According to HSE06 ΔSCF on r2SCAN geometries, a metal with a share of the trapped electrons at interstitial H (charge -1; with two electrons trapped on metals) in amorphous In-Ga-Zn oxide (In:Ga:Zn = 5:1:3) (remark: not checked against measurements; a learned potential made the glass; without the cell's charged background, about 0.2 eV higher per unit of positive charge; most sites may ionize in a larger cell; most sites include a lasting rearrangement of the glass; most sites are probably less stable than at charge +1) has a Zn 2p ⟨ΔE_b⟩ over 7 Zn sites (zero at the mean Zn binding energy of the film without defects) of -0.10 eV, a minimum Zn 2p core-level shift (CLS) across 7 Zn sites, referenced to the mean Zn binding energy in the defect-free film of -0.19 eV and a highest Zn 2p core-level shift among 7 Zn sites, relative to the mean Zn 2p binding energy of the defect-free film of 0.06 eV. According to HSE06 ΔSCF on r2SCAN geometries, Ag on Cd's site next to In on Cd's site in zinc-blende CdTe [F-43m] (charge 0, atom: Ag with 4 Te at 2.78 to 2.82 Å, part of the defect) (remark: such values missed their lab check, which had only other elements) has an Ag 3d core-level binding energy shift relative to substitutional Ag on the Cd site in charge state -1 of 0.32 eV. At the r2SCAN level, a Ga atom (bonded to 4 O; 3.47 Å from the defect) at interstitial H (charge -1; as a hydroxyl; nearest metals Ga at 2.4 Å, Zn at 2.4 Å, Ga at 2.5 Å, Ga at 2.5 Å and In at 2.8 Å) in non-crystalline In–Ga–Zn oxide with [In]:[Ga]:[Zn] = 1:4:1 (remark: not checked against measurements; a learned potential made the glass; metals trap two of the electrons, and in HSE06 such forms are almost never as stable as charge +1; without the cell's charged background, about 0.2 eV higher per unit of positive charge; with the core hole its sign may differ) shows a Ga 1s binding energy shift in the initial-state approximation, relative to the Ga mean in the pristine film of -0.03 eV and an initial-state contribution to the Ga 1s binding energy shift, referenced to the same atom with no defect present of -0.09 eV. At the PBEsol level, the band of the Si-O stretch of OH bonded to Hf and Si (mixed with the torsion of OH bonded to Si; 2 modes per cell) at the reacting site before the step Hf-O-H* + GaMe3 → Hf-O-GaMe2* + CH4 (earlier: HfCl4 binds at O-H and loses Cl as HCl, then H2O replaces the grafted group's Cl with OH, releasing HCl (three times)) on (101) surface of α-cristobalite SiO2 with 4.9 Q³ silanols/nm² (slab model with a cell area of 1.6 nm²) (remark: not checked against measurements; rough, from few k-points) shows an IR intensity per cell summed over both in-plane directions of 320 km/mol. At the r2SCAN+rVV10//rev-vdW-DF2 level, the reaction MoOCl4* → MoOCl3* + Cl* on Si-terminated tetragonal MoSi2(112) precovered with 7.3 H per nm² (1.24 nm² cell) (remark: the same calculation in rev-vdW-DF2 missed its lab check on clean surfaces' barriers; the saddle has no imaginary mode on a rigid slab; the surface itself rearranges; the layer rearranges into a higher form than its reference, and a lower one may exist) shows a transition-state energy relative to that on the clean surface, both referenced to the gas phase of 0.67 eV. According to HSE06, the zirconium-lutetium pair (Zr_Hf–Lu_Hf) in monoclinic hafnia (charge 0, spin 1/2, about C1 symmetry, nucleus: O with 2 Hf at 2.00 to 2.09 Å and 1 Lu at 2.14 Å, 2.86 Å from the atom with the most spin) has a principal component of A(¹⁷O) with the smallest absolute value of -0.07 MHz, a ¹⁷O principal hyperfine coupling constant (middle by magnitude) of -0.18 MHz, a largest-magnitude principal value of the ¹⁷O hyperfine tensor of -13.0 MHz and a core spin-polarisation contribution to A_iso(¹⁷O) of 3.44 MHz. At the rev-vdW-DF2//r2SCAN+rVV10 level, the reaction Al* + F* + HBr(g) → AlBr* + HF(g) at a top Al atom (originally bonded to 6 F) on α-AlF3(01-12) at its sixfold site (1.92 nm² cell) (remark: not checked against measurements) shows a ligand uptake energy (negative = exothermic) of 0.38 eV. According to HSE06, In substituting for Al near the a-Al2O3/a-InGa3Zn2O8 interface (0.0 Å deep in the a-InGa3Zn2O8 layer measured from interface 2, bonded to 4 O) (remark: one site in one model; a metastable level; involves a charge at which the stack's own anions bond to each other; not converged with the cell's size; this method missed its lab check; includes rebonding) has a mass-weighted displacement ΔQ between charge states +2 and +1 of 7.1 amu^½ Å. According to binary-encounter-Bethe (BEB) theory on G0W0 levels//ωB97X-D3(BJ), gaseous MoCl6 (name: molybdenum hexachloride) (remark: not checked against measurements) has a total electron-impact ionization cross section Q_ion(100 eV) of 24.6 Å², a total electron-impact ionization cross section Q_ion(200 eV) of 19.0 Å², a total electron-impact ionization cross section Q_ion(500 eV) of 10.9 Å² and a total electron-impact ionization cross section Q_ion(1000 eV) of 6.51 Å². According to r2SCAN+rVV10, a gain peak (mostly the C-C stretch of CH3 bonded to C) in the infrared difference spectrum (after less before, reacting groups only, field normal to the surface, 20 cm-1 line width) of the step Hf(NEtMe)4 → Hf(NEtMe)3* + NEtMe* on bare β-Si3N4(0001) (1.5 nm² cell) (remark: not checked against measurements; the product may have lower forms) has an increase in I_IR per cell, reported as one line of the same peak amplitude of 15 km/mol. At the HSE06 on r2SCAN geometries level, Be on Al's site at the As core of the perfect 60° dislocation in cubic aluminum arsenide (AlAs) [F-43m] (Burgers vector 1/2⟨110⟩, line along ⟨110⟩, glide plane (111), core structure: glide set, with a 5/7 ring and a single period, one defect per 16.1 Å of line) (remark: the same calculation in r2SCAN missed its lab check in Si; includes the potential of a charged line, which depends on the cell) shows a defect–dislocation interaction energy, attraction counted as positive, Fermi energy 0.65 eV above the valence band edge of 1.05 eV and a defect–dislocation interaction energy, attraction counted as positive, Fermi energy 1.65 eV above the valence band edge of 0.03 eV. At the HSE06 level, tetragonal Li2Sn5 [P4/mbm] (r²SCAN geometry) shows a ballistic-limit conductance per cross-sectional area, current crossing the (001) plane of 0.658 ×10¹⁵ S/m², a ballistic-limit conductance per cross-sectional area, current crossing the (100) plane of 0.708 ×10¹⁵ S/m², a ballistic-limit conductance per cross-sectional area, current crossing the (110) plane of 0.646 ×10¹⁵ S/m², a ballistic-limit conductance per cross-sectional area, current crossing the (101) plane of 0.686 ×10¹⁵ S/m² and a ballistic-limit conductance per cross-sectional area, current crossing the (111) plane of 0.711 ×10¹⁵ S/m². At the harmonic transition-state theory on RPBE//rev-vdW-DF2 level, the reaction CO2* → CO* + O* on Al/Ru-terminated RuAl(110) shows a log10 of the backward rate constant in site⁻¹ s⁻¹ at 300 °C and unit coverages of -2.6 and a common logarithm of the reaction probability per molecule striking the surface from the gas at 300 °C of -5.2. At the PW6B95-D3(BJ)//ωB97X-D3(BJ) level, the addition reaction RuO4 + H2S → RuO3(OH)(SH) in the gas phase (remark: not checked against measurements; a species has a lower, rearranged form; a ground state's spin is unsure) shows a ΔH_rxn at 298 K of 48.1 kJ/mol. At the ωB97M-V//ωB97X-D3(BJ) level, the complex of Al(CH3)BrCl with BBr2CH3 formed when Al(CH3)2Cl and BBr3 exchange ligands in the gas phase (2S+1 = 1) (remark: not checked against measurements) shows a 298 K enthalpy referenced to the isolated reactants of -150.4 kJ/mol. At the HSE06 on r2SCAN geometries level, an In atom (bonded to 5 O; 3.76 Å from the defect) at an O vacancy holding one H (charge +1; as H on metal; the missing O was bonded to 2 In and 2 Zn; nearest metals Zn at 1.8 Å, Zn at 2.0 Å, In at 2.1 Å, In at 3.0 Å and In at 3.7 Å) in amorphous ternary oxide containing indium and zinc in a mole ratio of 2 to 1 (remark: such values missed their lab check, which had only other elements; a learned potential made the glass; includes a lasting rearrangement of the glass) shows a QCC C_Q for In-115 of 133 MHz. According to r2SCAN molecular dynamics, the recoil ejection of MoN from the surface of initially clean Mo(110) with 4.8 N atoms added per nm² (outward normal recoil on the MoN moiety as a whole, bridging ligands shared with neighbours included, surface coordination 10 Mo-Mo/1 Mo-N/2 N-Mo, Mo 0.94 Å down from the highest atom, 0.84 nm² surface cell, 0 K) (remark: not checked against measurements) has an outward E_kin of Mo after escape (estimate for 10.92 eV recoil) of 0.23 eV, an outward E_kin of Mo after escape (estimate for 11.22 eV recoil) of 0.56 eV, an outward E_kin of Mo after escape (estimate for 13.05 eV recoil) of 2.37 eV and an outward E_kin of Mo after escape (estimate for 16.18 eV recoil) of 5.91 eV. At the r2SCAN ΔSCF on r2SCAN+rVV10 geometries level, a surface O atom (bonded to 3 Al, and to Al of the adsorbate; 0.2 Å below the adsorbate-free surface's top heavy atom; one of 3 alike) beside intact adsorbed AlMeCl2 on bare α-Al2O3(0001) (coverage 0.73 per nm²) (remark: its lab check passed, but had no case like this) shows an O 1s binding energy (referenced to the vacuum level of the adsorbate-free surface, calibrated to one measured line) of 536.47 eV, a ΔE_B(O 1s) relative to the substrate line of 1.13 eV, an initial-state contribution to the O 1s core-level shift relative to the substrate peak of 0.83 eV and a ΔBE_final(O 1s) vs. substrate peak of 0.30 eV. At the r2SCAN+rVV10//rev-vdW-DF2 level, AlH2(EtCp) adsorbed on Al-terminated NiAl(100) (remark: the same calculation in rev-vdW-DF2 missed its lab check; an adsorbate's ring lies on the surface, and has nearly left its metal) shows a ΔE_ads (negative for stable adsorption) of -3.79 eV and an energy of formation from Al(s), CH4(g) and H2(g) of 4.93 eV. According to r2SCAN, an In atom (bonded to 5 O at 2.03 to 2.27 Å) in non-crystalline In–Ga–Zn oxide with [In]:[Ga]:[Zn] = 3:1:1 (quenched sample no. 5, free of defects) (remark: such values missed their lab check, which had only other elements; a learned potential made the glass) has a QCC C_Q for In-115 of -216 MHz and an EFG asymmetry parameter η of 0.66. At the LAK on r2SCAN+rVV10 geometries level, 2H-MoS2 (P63/mmc) with Cl on 2.08% of the S sites (7.7×10²⁰ cm⁻³) (bulk layered crystal, periodic array of neutral dopants, at the undoped r2SCAN+rVV10 lattice, site symmetry m, no spin-orbit coupling) (remark: not checked against measurements; another form is close in energy, and other methods may prefer it) shows an energy shift of the top of the valence band on doping, with the cores of the host atoms lined up of -0.018 eV, an unfolded spectral weight of the valence band maximum of 98 %, a Cl-projected weight of the valence-band edge of 0.2 %, a VBM spin splitting (minority − majority) of 0.023 eV, a ΔE_CBM (doped minus undoped, host cores aligned) of -0.031 eV and a spectral weight P_Km(k) of the conduction band edge state of 82 %. According to r2SCAN-D4/SMD//B3LYP-D4, aqueous-phase Si–O bond scission in the SiO2 cluster model Si(OH)F2-OSiH3 by HF in the presence of H3PO4 (associative reaction path, 1 M etchant as a preformed complex, 3 added explicit waters) (remark: this method missed its lab check) has a Gibbs energy ΔG of transition state 2 (transfer of hydrogen) relative to the infinitely separated reactants at 25 °C of 29.5 kJ/mol and a Gibbs free energy change from the separated reactants to the second intermediate, an adduct, at 25 °C of 31.5 kJ/mol. According to RPBE on r2SCAN geometries, vacancy-assisted platinum migration in trigonal diniobium nitride (Nb2N) [P-31m] (substitutional on the Nb site, paired with V_Nb) (remark: the same calculation in r2SCAN missed its lab check) has an activation energy of diffusion at a fixed vacancy concentration of 2.68 eV. At the ωB97X-D3(BJ) level, the transition state of the gas-phase protolysis Al(N(CH3)2)3 + PH3 → Al(N(CH3)2)2(PH2) + HN(CH3)2 (on the S = 0 spin surface) shows an imaginary-mode wavenumber (magnitude) of 1274 cm⁻¹, a length of the additional Al-H bond between the two reactants of 1.93 angstrom, an order of the additional aluminum-hydrogen bond between the two reacting species from Mayer analysis of 0.15 and a Hirshfeld fragment charge (first reactant) of 0.04 e.